DFT results

compound  system  method  remark  segregation energy from a substitutional site in bulk Mo (negative if bound) [eV]
Ca at the Σ3 (111)[1-10] symmetric tilt grain boundary in bcc Mo  substituting for Mo 2.9 Å from the boundary plane, one solute atom per 0.69 nm²  r²SCAN  this method missed its lab check  0.17